At the HSE12 level, orthorhombic ZnSe (zinc selenide) [C222, #21] shows a median energy of the optical transitions of 5.924 eV.
At the DFT-PBEsol level, monoclinic ordered PbSe₀.₃₇₅Te₀.₆₂₅ [P2/m, #10] shows a median energy of the optical transitions of 2.015 eV.
At the mTASK level, monoclinic ZnSbI [P2₁/m, #11] shows a median energy of the optical transitions of 5.182 eV.
According to DFT-HSE06, orthorhombic YAgTiS₄ (yttrium silver titanium sulfide) [Imma, #74] has a median energy of the optical transitions of 4.709 eV.
At the HSE06+BSE level, SiP [Pnnm] shows a median energy of the optical transitions of 4.156 eV.
At the DFT-HSE06 level, perovskite BiInO₃ [Pna2₁, #33] shows a median energy of the optical transitions of 7.344 eV.
At the DFT-HSE06 level, tetragonal ordered PbSe₀.₅Te₀.₅ [I4₁/amd, #141] shows a median energy of the optical transitions of 2.622 eV.
At the DFT-PBEsol level, orthorhombic KHS [Pmc2₁, #26] shows a median energy of the optical transitions of 7.933 eV.
According to DSH, triclinic In₄Sn₃O₁₂ (indium tin oxide) [P1, #1] has a median energy of the optical transitions of 11.03 eV.
According to MS1, rock-salt PbS has a median energy of the optical transitions of 3.189 eV.
At the DFT-r2SCAN level, orthorhombic CsKS (cesium potassium sulfide) [Pnma, #62] shows a median energy of the optical transitions of 6.434 eV.
According to DFT (LDA), β-BeO has a median energy of the optical transitions of 13.81 eV.
According to mBJ, orthorhombic MgAg₂SiS₄ [Fmm2, #42] has a median energy of the optical transitions of 7.598 eV.
According to HSEsol, rhombohedral Ir₄Bi₃SbSe₄ [R3, #146] has a median energy of the optical transitions of 3.493 eV.
According to DFT-HSE06, cubic Mg₂Si has a median energy of the optical transitions of 3.352 eV.
According to r2SCAN+rVV10, tetragonal Sn [P4₃2₁2, #96] has a median energy of the optical transitions of 1.801 eV.